Computed values

An O atom (bonded to 1 In, 1 Ga and 2 Zn; 2.67 Å from the defect) at interstitial H (charge -1; as H on metal; nearest metals In at 1.8 Å, Zn at 1.9 Å, Zn at 2.1 Å, Zn at 2.3 Å and In at 3.2 Å) in amorphous InGaZnO4 (cooled at 3 K/ps) was studied in DFT-r2SCAN (remark: such values missed their lab check; a learned potential made the glass; usually not the lowest form at this charge; includes a lasting rearrangement of the glass), where its quadrupole coupling C_Q of ¹⁷O equals 1.80 MHz and its field-gradient asymmetry η equals 0.73.
Within DFT-r2SCAN, an O vacancy with added S near the interface of amorphous Al2O3 on amorphous InGaZnO4 (0.7 Å into the amorphous InGaZnO4 from interface 2) (remark: one site in one model; the glass itself may hold the carrier; includes a wider rearrangement of the stack; an unsure charge correction; the same calculation in HSE06 missed its lab check) is found to have a transition level above valence band of amorphous InGaZnO4 (+4/0) of 1.00 eV.
Within B3LYP-D4/C-PCM, the aqueous oxidation of the Si-Si bond of SiH2(SiH3)-SiH3 (a cluster model of silicon) by H2O2 with NH3 (3 further explicit waters, etchant at 1 mol/L, its parts already together, multistep oxidation) (remark: this method missed its lab check) is found to have a Gibbs energy rise at 25 °C (between the two points that set ωB97M-V's barrier) of 89.8 kJ/mol.
Within ωB97M-V//r²SCAN+rVV10, HCl/freestanding 1L-MoS2 with V_S in the top S plane at a concentration of 1 per 16 sites of that plane (adsorbed without dissociation, 0.72/nm²) (remark: not checked against measurements) is found to have an adsorption energy (negative if bound) of -0.29 eV.
Within ωB97M-V//r²SCAN+rVV10, the reaction Ge-H* + aniline → Ge-NHPh* + H2 on Si0.5Ge0.5(100), with OH on each dimer's Si and H on its Ge, on alternate sides of the row (1.22 nm² supercell) (remark: r2SCAN+rVV10 missed its lab check on barriers; one random arrangement of the alloy) is found to have an activation barrier (from the adsorbed state) of 1.82 eV and a transition-state energy (relative to the separated reactants) of 1.03 eV.
Within DFT-r2SCAN, a complex of boron on a lattice site and tellurium on a lattice site in Si (silicon) (charge +1, C3v symmetry, local vibrational mode: the only one, 2-fold degenerate) is found to have an isotope shift of the harmonic wavenumber (¹⁰B in place of ¹¹B at the defect's B) of 24.9 cm-1.
F bound to the Ru vacancy in cubic RuAl (ruthenium aluminide) in Pm-3m, no. 221 (F coordination: 2 Al + 2 Ru, vacancy E_f included, F ref.: HF with H2 evolved, Ru ref.: pure element) was studied in DFT-r2SCAN (remark: not checked against measurements), where its solution energy (without zero-point energy) equals 2.51 eV and its solution energy (with zero-point energy) equals 2.44 eV.
Within optB88-vdW//rev-vdW-DF2, SiI3_ad → SiI2_ad + I_ad on δ-Ni2Si (100) (Ni-terminated, axes b < a < c) (remark: the same calculation in rev-vdW-DF2 missed its lab check; no saddle was found on the path) is found to have an energy of the proposed path's top above the adsorbed reactant of 0.00 eV.
the gas-phase reaction HfCl4 + Si(OH)2(OSiH3)2 → Hf(OSi(OH)(OSiH3)2)Cl3 + HCl (second reactant: a molecular model of a geminal silanol; surface modeled: silica) was studied in PBE0-D3(BJ)//ωB97X-D3(BJ) (remark: not checked against measurements; the new group bends back onto the metal, which a surface may not allow), where its reaction enthalpy at 298 K equals -11.7 kJ/mol.
Within DFT-r2SCAN, interstitial C in alpha-Al2O3 in R-3c (charge +2) (remark: metastable, as the same atoms form a lower defect) is found to have a Bader charge of O (one atom 1.4 Å from the defect's centre) of -1.45 e, a Bader charge of O (mean over 2 atoms 1.5 Å from the defect's centre) of -1.44 e, a Bader charge of Al (one atom 2.0 Å from the defect's centre) of 2.49 e, a Bader charge of Al (mean over 3 atoms 2.4 Å from the defect's centre) of 2.50 e, a Bader charge of O (mean over 2 atoms 2.5 Å from the defect's centre) of -1.67 e and a Bader charge of O (one atom 2.7 Å from the defect's centre) of -1.66 e.
Within HSE06 on r²SCAN geometries, an O atom (bonded to 2 Ga and 2 Zn; 3.50 Å from the defect) at interstitial H (charge -1; as a hydroxyl; nearest metals Zn at 2.5 Å, Zn at 2.6 Å, Ga at 2.9 Å, In at 3.4 Å and Ga at 3.5 Å) in non-crystalline In–Ga–Zn oxide with [In]:[Ga]:[Zn] = 1:1:2 (remark: such values missed their lab check; a learned potential made the glass; metals trap two of the electrons, and in HSE06 such forms are almost never as stable as charge +1) is found to have a quadrupole coupling C_Q of ¹⁷O of 2.86 MHz.
Within r²SCAN-D4//PBE0-D3(BJ), the gas-phase reaction AsH2(NEtMe) → AsH2(NHMe) + C2H4 (remark: not checked against measurements) is found to have a reaction enthalpy at 298 K of 82.4 kJ/mol.
Within r²SCAN ΔSCF on r²SCAN+rVV10 geometries, a surface Rh atom (bonded to 9 Rh, and to O of the adsorbate; level with the adsorbate-free surface's top heavy atom; one of 3 alike) beside intact adsorbed OH on bare Rh(111) (coverage 1.01 per nm²) is found to have a core-level Rh 3d5/2 binding energy (from the Fermi level, calibrated to one measured line) of 306.91 eV, a core-level Rh 3d5/2 binding-energy shift (relative to the substrate's own line) of -0.31 eV, an initial-state part of the Rh 3d5/2 shift (relative to the substrate's own line) of -0.34 eV and a final-state (screening) part of the Rh 3d5/2 shift (relative to the substrate's own line) of 0.03 eV.
A vacancy on the arsenic sublattice in GaAs (gallium arsenide) (net spin moment: 0 μB for charge +3, 1 μB for charge +2) was studied in HISS (remark: one charge is never the lowest (negative U); such values missed their lab check), where its vertical emission energy if radiative (electron capture at charge +3) equals 0.97 eV, its vertical photoionization energy (electron release from charge +2) equals 1.71 eV and its vertical photoionization energy (hole release from charge +3) equals 0.74 eV.
the gas-phase dissociative electron attachment e⁻ + IrF(CO)3 → Ir(CO)3⁻ + F was studied in B2GP-PLYP-D3(BJ)//ωB97X-D3(BJ) (remark: not checked against measurements), where its thermochemical threshold energy at 0 K equals 1.86 eV.
Within vdW-DF2, NEt3 adsorbed on bare Mo(110) (adsorbed without dissociation, 0.89/nm²) (remark: the same calculation in r2SCAN+rVV10 missed its lab check) is found to have an adsorption energy (negative if bound) of -0.67 eV.
Within HSE06 on r²SCAN geometries, an O atom (neighbours Zn at 1.98 Å (which has 3 O), Zn at 1.99 Å (5 O), Zn at 2.00 Å (5 O), Zn at 2.01 Å (4 O); 2.72 Å from the defect) at an O vacancy holding two H (charge +1; as two H on metals; the missing O was bonded to 1 In and 3 Zn; nearest metals Zn at 1.9 Å, Zn at 2.1 Å, Zn at 2.2 Å, In at 2.4 Å and Zn at 3.0 Å) in amorphous In-Zn oxide (In:Zn = 1:3) (remark: a learned potential made the glass; the structure isn't a minimum in HSE06; this form is never the stable one in HSE06) is found to have an isotropic ¹⁷O hyperfine coupling of -9.0 MHz, a principal ¹⁷O hyperfine value (smallest in size) of 2.7 MHz, a principal ¹⁷O hyperfine value (middle in size) of 2.9 MHz and a principal ¹⁷O hyperfine value (largest in size) of -32.6 MHz.
An O atom (neighbours In at 2.04 Å (which has 4 O), In at 2.07 Å (5 O), In at 2.07 Å (5 O); 2.55 Å from the defect) at an O vacancy holding one H (charge +1; as H on metal; the missing O was bonded to 2 In and 1 Ga; nearest metals Ga at 1.8 Å, In at 2.6 Å, In at 2.6 Å, Ga at 2.9 Å and In at 3.6 Å) in In-Ga-O in the amorphous phase (In:Ga at. ratio 3:1) was studied in DFT-r2SCAN (remark: such values missed their lab check; a learned potential made the glass), where its quadrupole coupling C_Q of ¹⁷O equals 6.83 MHz and its field-gradient asymmetry η equals 0.40.
Within DFT-r2SCAN, a Zn atom (neighbours O at 1.88, 1.98 and 2.01 Å; H at 1.61 Å; nearest metal Zn at 3.15 Å; 1.61 Å from the defect) at an O vacancy holding one H (charge +1; as H on metal; the missing O was bonded to 1 Ga and 3 Zn; nearest metals Zn at 1.7 Å, Zn at 1.8 Å, Zn at 2.6 Å, Ga at 3.2 Å and Ga at 3.2 Å) in Ga-Zn-O in the amorphous phase (Ga:Zn at. ratio 1:1) (remark: such values missed their lab check; a learned potential made the glass; includes a lasting rearrangement of the glass) is found to have a quadrupole coupling C_Q of ⁶⁷Zn of 22.8 MHz and a field-gradient asymmetry η of 0.42.
An O atom (bonded to 3 In and 1 Ga; 2.42 Å from the defect) at interstitial H (charge -1; as H on metal; nearest metals Ga at 1.6 Å, In at 1.9 Å, Ga at 2.7 Å, Zn at 3.1 Å and Ga at 3.2 Å) in amorphous In-Ga-Zn oxide (In:Ga:Zn = 2:2:1) was studied in DFT-r2SCAN (remark: such values missed their lab check; a learned potential made the glass; usually not the lowest form at this charge), where its quadrupole coupling C_Q of ¹⁷O equals 2.10 MHz and its field-gradient asymmetry η equals 0.53.
Within DD-r²SCAN, a complex of a vacancy on the oxygen sublattice and hydrogen at an interstitial site in bixbyite indium oxide in Ia-3, no. 206 (net spin moment: 0 μB for charge +3, 1 μB for charge +2) (remark: one charge is never the lowest (negative U); the pair isn't bound at some charges; the host also self-traps holes; such values missed their lab check) is found to have a vertical emission energy if radiative (hole capture at charge +2) of 2.07 eV.
gaseous Ti(OMe)3(SMe) (name: (methanethiolato)trimethoxotitanium) was studied in ωB97M-V//ωB97X-D3(BJ), where its S 3p share of the orbital emptied by vertical ionization equals 82 %, its O 2p share of the orbital emptied by vertical ionization equals 6 %, its H 1s share of the orbital emptied by vertical ionization equals 5 %, its Ti 3d share of the orbital emptied by vertical ionization equals 5 % and its root-mean-square radius of the orbital emptied by vertical ionization equals 1.6 Å.
Within RPBE//rev-vdW-DF2, AlH2Cl adsorbed on the Cu (111) facet (remark: the same calculation in rev-vdW-DF2 missed its lab check) is found to have an adsorption energy (negative if bound) of -1.00 eV and a formation energy (against Al(s), HCl(g) and H2(g)) of -1.21 eV.
Within r²SCAN-D4//PBE0-D3(BJ), the gas-phase reaction GeMeF3 → GeF3 + Me is found to have a bond dissociation enthalpy at 298 K of 333.5 kJ/mol.